Calculated properties

r2SCAN+U gives Na3Ni2O5 (P-1) a formation energy from the elements of -1.3 eV per atom.